DFT results

Compound, Space group, Case, Method, Remark, Result
La2RhAl4Ge2, C2/m, "neutral H interstitial, 36-atom cell", DFT-PBEsol, -, "near-Fermi-level density of states (DOS, window half-width ≈ 0.4 eV) 0.407 states/eV per atom"
W2Se3Te, -, "S_Se defect (site 1 of 3) in a sheet, with 5.56% sulfur", hybrid DFT (HSE06), "doubtful: differences from other cells or methods may come from unequal k-meshes, smearings or other settings", electron affinity χ 4.99 eV
zirconium hafnium oxide Zr3HfO8, "Pmm2, No. 25", -, DFT-PBEsol, -, a-axis length 3.579 Å; lattice parameter b 7.155 Å; lattice parameter c 5.165 Å
UTi2O6, C2/m, -, optPBE-vdW, doubtful, computed energy gap 0.00 eV